{"formula": "LaAu₂ZnSi", "sg": "I4̄m2, #119", "xc": "GGA-PBEsol", "V/N [A^3/atom]": 20}
{"formula": "Na₃LiSr₂O₄", "sg": "Cm, #8", "case": "(100)-plane biaxial strain: -2%", "xc": "GGA-PBEsol", "V/N [A^3/atom]": 14}
{"formula": "Pt₃S₂", "sg": "R32, #155", "xc": "GGA-PBEsol", "V/N [A^3/atom]": 17}
{"formula": "CsScCdBr6", "sg": "P312", "xc": "HSE06 hybrid DFT", "V/N [A^3/atom]": 40}